Simulation summary

| formula | theory | remark | reaction energy from total electronic energies [eV] | Gibbs free energy of reaction at 200 °C and 1 bar partial pressure of each gas [eV] | Gibbs free energy of reaction at 300 °C and 1 bar partial pressure of each gas [eV] | Gibbs free energy of reaction at 400 °C and 1 bar partial pressure of each gas [eV] |
|---|---|---|---|---|---|---|
| reaction CoCp2(g) + 20/3 O3(g) → Co(s) + 10 CO2(g) + 5 H2(g) | r²SCAN+rVV10//rev-vdW-DF2 | this method missed its lab check, putting depositions too far uphill | -52.26 | -57.05 | -57.94 | -58.84 |
| the reaction 3 WOF4(g) + 3/2 (CH3)2NNH2(g) → W(s) + 2 WF6(g) + 3 CO(g) + 6 H2(g) + 3/2 N2(g) | r²SCAN+rVV10//rev-vdW-DF2 | this method missed its lab check, putting depositions too far uphill | 6.96 | 0.62 | -0.41 | -1.45 |